Calculated properties

According to r2SCAN-L, VSiC2 (R3m) has a ΔH_f of -0.01 eV/atom. According to MACE-MPA-0 (machine-learned potential), Ga2Nb5C3 (R-3m) has a ΔH_f of -0.57 eV/atom. According to HSE, Cd2Sn2Sb3P (C2) (remark: doubtful: it includes the strain energy of another functional's geometry) has a ΔH_f of -0.09 eV/atom. At the RPA@r2SCAN level, TaB3 (R-3m) shows a ΔH_f of -0.49 eV/atom. At the RPA@r2SCAN level, Ca2ScBiO6 (R-3) shows a ΔH_f of -2.66 eV/atom. According to PBEsol+D3(BJ), BaSn3O4 (P-62c) (remark: doubtful: it includes the strain energy of another functional's geometry) has a ΔH_f of -1.82 eV/atom. At the RPA@PBEsol level, Co3RuW2 (R-3m) (remark: doubtful: it includes the strain energy of another functional's geometry) shows a ΔH_f of 0.16 eV/atom. At the r2SCAN+D3(BJ) level, NbW2S4Te2 (P3m1) (remark: doubtful: it includes the strain energy of another functional's geometry) shows a ΔH_f of -0.73 eV/atom. At the RPA@r2SCAN level, BF2 (P21/c) shows a ΔH_f of -2.47 eV/atom. At the SevenNet-l3i5 (machine-learned potential) level, CoY4Te3 (Cmmm) shows a ΔH_f of -1.06 eV/atom. At the r²SCAN level, In2GeS4 (I-4m2) shows a ΔH_f of -0.46 eV/atom. At the GGA-PBEsol level, InB5N3P3 (Cm) shows a ΔH_f of -0.38 eV/atom. At the PET-OMAD-S+D3(BJ) (machine-learned potential) level, Zn4SbP3I4 (Cm) shows a ΔH_f of -0.44 eV/atom. At the vdW-DF2 level, NbRu2Zn (Fm-3m) shows a ΔH_f of -0.26 eV/atom. According to r²SCAN, Ni2Co3Fe3 (Fmmm) (remark: doubtful: it relaxed to a cell whose proportions differ from the given one's by over 8%) has a ΔH_f of -0.08 eV/atom. According to GGA-PBEsol, SnPbTe2 (Pmmm) has a ΔH_f of -0.32 eV/atom.